First-principles data

gas-phase ion-pair formation e⁻ + AlCl(SMe) → Al(SMe)⁺ + Cl⁻ + e⁻ by CCSD(T)//ωB97X-D3(BJ) (remark: not checked against measurements) → thermochemical onset at 0 K 8.07 eV
electron-induced heterolytic cleavage of gas-phase YS into the Y cation and the S anion by r2SCAN-D4//ωB97X-D3(BJ) (remark: not checked against measurements; a ground state's spin is unsure) → thermochemical onset at 0 K 9.60 eV
gas-phase dissociative electron attachment e⁻ + dmbd → CH3C(CH2)C(CH2)2 + H⁻, parent molecule: 2,3-dimethyl-1,3-butadiene by r2SCAN-D4//ωB97X-D3(BJ) (remark: not checked against measurements) → thermochemical onset at 0 K 2.92 eV
the gas-phase ion-pair formation e⁻ + RuF(CO) → Ru(CO)⁺ + F⁻ + e⁻ by ωB97M-V//ωB97X-D3(BJ) (remark: not checked against measurements) → thermochemical onset at 0 K 8.38 eV
gas-phase dissociative electron attachment e⁻ + Si(vinyl)Cl3 → SiCl3⁻ + C2H3 by ωB97M-V//ωB97X-D3(BJ) (remark: not checked against measurements) → thermochemical onset at 0 K 1.33 eV
gas-phase dissociative electron attachment e⁻ + Mo(NtBu)Me → Mo(NtBu) + CH3⁻ by r2SCAN-D4//ωB97X-D3(BJ) (remark: not checked against measurements; a ground state's spin is unsure) → thermochemical onset at 0 K 3.26 eV
the gas-phase ion-pair formation e⁻ + SiH3(CH2Ph) → SiH2(CH2Ph)⁺ (rearranged) + H⁻ + e⁻ by PBE0-D3(BJ)//ωB97X-D3(BJ) (remark: not checked against measurements) → thermochemical onset at 0 K 9.50 eV
gas-phase dissociative electron attachment e⁻ + Hf(OtBu)3 → Hf(OtBu)2 + OtBu⁻ by r2SCAN-D4//ωB97X-D3(BJ) (remark: not checked against measurements) → thermochemical onset at 0 K 3.58 eV